Calculated properties

Crystal & Case & Theory & Remark & Log10 of the net rate per site in s⁻¹, ignoring competing reactions (150 °C) & Log10 of the net rate per site in s⁻¹, ignoring competing reactions (250 °C) & Log10 of the net rate per site in s⁻¹, ignoring competing reactions (350 °C) & Log10 of the net rate per site in s⁻¹, ignoring competing reactions (450 °C) \\
\hline
low-cristobalite SiO₂(101) carrying 4.9 surface-bound OCH₃ species per nm² & reaction aniline → C6H6N(CH3)* + H* (in which the surface's O-C bond parts, with what it took from the surface in brackets), 1.63 nm² surface unit cell, gas-phase pressure of 10 Pa & transition-state theory on HSE06-D3(BJ)//r²SCAN+rVV10 & r2SCAN+rVV10 missed its lab check on sticking probabilities; a product has no bond to the surface, and might desorb; with estimated vibrations & -31.2 & -25.7 & -21.9 & -19.2 \\